| formula | symmetry | case | method | remark | substitution energy [eV] |
|---|---|---|---|---|---|
| MgLaSn2 | I-42m | Sr substituting for La (12-fold site), 1 in 8 | HSE06 hybrid DFT | - | 1.07 |
| titanium tantalum vanadium carbide TiTa2V3C3 | P3m1, No. 156 | Mn dopant on a vanadium site (site 1 of 3), substituted fraction x = 1/12 | rMS-RPBEl | doubtful: it includes the strain energy of another functional's geometry | 0.66 |
| ordered Ga0.875Al0.125P0.75As0.25 | Cmm2, No. 35 | Si dopant on an As site, substituted fraction x = 1/4 | r2SCAN+rVV10 | - | 1.67 |
| cubic Zr3N4 | - | In dopant on a Zr site, substituted fraction x = 1/12 | TM | doubtful: it includes the strain energy of another functional's geometry | 5.77 |
| Ag2CuPSe4 | I-4, No. 82 | Si dopant on a P site, substituted fraction x = 1/5 | HSE06 hybrid DFT | doubtful: it includes the strain energy of another functional's geometry | -0.54 |
| Y2Ir3Zn intermetallic | R-3m, No. 166 | Rh dopant on an Ir site, substituted fraction x = 1/12 | TM | doubtful: it includes the strain energy of another functional's geometry | -0.06 |
| Fe4Pt intermetallic | I4/m, No. 87 | Co dopant on a Pt site, substituted fraction x = 1/5 | MACE-MPA-0 (machine-learned potential) | - | 0.36 |
| iron germanide FeGe2 | I4/mcm, No. 140 | Re dopant on a Ge site, substituted fraction x = 1/16 | DFT (PBEsol) | - | 1.69 |
| Mg3Ni5O8 | R-3m | Pd substituting for Ni (site 1 of 3), 1 in 10 | DFT (PBEsol) | not the ground state; doubtful: the cells may be in different spin or electronic states, so their differences needn't come from the stated change | 1.90 |
| IrCuIn4 intermetallic | Fmmm, No. 69 | Fe dopant on a Cu site, substituted fraction x = 1/4 | HSE06 hybrid DFT | doubtful | 0.01 |
| CuInHfSe4 | Imma | Mn substituting for Cu, 1 in 4 | DFT (PBEsol) | - | 0.25 |
| ordered Ta0.5Nb0.5C | P-6m2, No. 187 | N dopant on a C site (next to 3 Nb and 2 Ta), substituted fraction x = 1/16 | r2SCAN+SOC | - | -1.08 |
| Zn2In2S5 | R3m | P substituting for S (next to 1 Zn), 1 in 20 | rVV10 | - | 2.09 |
| sodium calcium vanadium oxide NaCaVO4 | Cmcm, No. 63 | Mo dopant on a vanadium site, substituted fraction x = 1/4 | r2SCAN meta-GGA | - | 3.14 |
| zirconium cobalt germanide Zr3Co4Ge4 | C2/m, No. 12 | Zn dopant on a Co site, substituted fraction x = 1/12 | DFT (PBEsol) | doubtful: it relaxed to a cell whose proportions differ from the given one's by over 8% | 0.47 |
| ScMnAsO | P4/nmm, No. 129 | Hf dopant on a Sc site, substituted fraction x = 1/8 | AM05 | doubtful: it includes the strain energy of another functional's geometry | 0.52 |
| rubidium niobium chloride Rb2NbCl6 | Fm-3m, No. 225 | Sb dopant on a Nb site, substituted fraction x = 1/4 | DFT (PBEsol) | - | 1.62 |
| tin sulfide SnS2 | Fd-3m, No. 227 | Te dopant on a S site, substituted fraction x = 1/32 | DFT-LDA | - | 0.88 |
| IrCoCu2Al6 | P3m1 | Au substituting for Ir, 1 in 4 | SOGGA | doubtful: it includes the strain energy of another functional's geometry | 1.06 |
| Ti2CoCu3Al2 | Pm | Zn substituting for Al (5-fold site), 1 in 8 | r2SCAN+rVV10+SOC | doubtful: it includes the strain energy of another functional's geometry | 0.60 |
| AgTeO3 | P2_1/m, No. 11 | Hg dopant on an Ag site (6-fold site), substituted fraction x = 1/8 | r2SCAN+SOC | doubtful: it includes the strain energy of another functional's geometry | 0.95 |
| calcium iridium copper germanide Ca2Ir4CuGe3 | C222, No. 21 | Si dopant on a Ge site (4-fold site), substituted fraction x = 1/9 | PET-OMat-S (machine-learned potential) | - | -0.50 |
| HfPt2S3Se3 | P3m1 | Te substituting for Se (site 2 of 3), 1 in 12 | PET-OMat-S+D3(BJ) (machine-learned potential) | - | 0.87 |
| yttrium iron arsenide YFe4As2 | P4_2/mnm, No. 136 | Ge dopant on an As site, substituted fraction x = 1/8 | r2SCAN meta-GGA | - | 0.57 |